Calculated properties

Task: estimate the HSE06 result for the germanium–carbon complex (Ge_Al–C_N) in aluminum nitride (charge -1, spin 1/2, about Cs symmetry, nucleus: Al with 4 N at 1.86 to 1.92 Å, 3.15 Å from the atom with the most spin) (remark: this charge is never the stable one).
Answer: ²⁷Al CQ 4.78 MHz, EFG asymmetry parameter η 0.40, atomic spin population (Voronoi partitioning) 0.013 electrons, atomic s spin population ρs (PAW sphere) 0.002 electrons, spin-up minus spin-down p occupation in the atom's PAW sphere 0.003 electrons and d-orbital spin population in the atom's PAW sphere 0.002 electrons

Task: estimate the r2SCAN on HSE06 geometries result for Cl on O's site next to Y on Al's site in α-Al2O3 (R-3c) (charge +2, spin 1/2, about C1 symmetry, nucleus: Al with 5 O at 1.78 to 2.02 Å, 2.37 Å from the atom with the most spin).
Answer: ²⁷Al CQ -7.92 MHz and atomic spin population (Voronoi partitioning) -0.003 electrons